Computed values

compound & space group & case & theory & result \\
\hline
ZrHf4C5 (100) & I4/m & d_slab = 14.6 Å & DFT-PBEsol & density of states within about 0.2 eV of the Fermi energy 0.133 states/eV per atom \\
rock-salt indium(III) arsenide & - & - & rMGGAC & density of states within about 0.2 eV of the Fermi energy 0.493 states/eV per atom; Fermi-surface average of v_F 6.884 10⁵ m/s \\